Simulation summary

- O12Sr4TiZr3 in P4/mmm, under 2 GPa: DFT-r2SCAN effective mass of electrons 0.76 m0
- Al2Fe2Si in P-3m1: MACE-MPA-0 (machine-learned potential) polycrystalline shear modulus in the Voigt-Reuss-Hill approximation 68.32 GPa, Hill-averaged Young's modulus 176.7 GPa, second-order elastic constant C11 235.6 GPa, second-order elastic constant C12 125.5 GPa, second-order elastic constant C13 72.55 GPa, second-order elastic constant C33 269.5 GPa
- Mo5Ti3 in P4/mmm: HSE12s average volume per atom 15 Å3/atom
- Be2NiO6Pd in R3: PET-OMat-S (machine-learned potential) average volume per atom 9 Å3/atom
- Ir7Pd2 in P-31m: DFT-HSE06 N(E) within ~0.2 eV of E_F 0.830 states/eV per atom
- GeLi2Se3 in Cc: TASK computed bandgap 2.6 eV
- Ag2Ga2La3NiSn in Ima2: MACE-MPA-0 (machine-learned potential) bulk modulus B 60 GPa
- FeY8 in P-62m: DFT-PBEsol net magnetization 0.1 Bohr magnetons per atom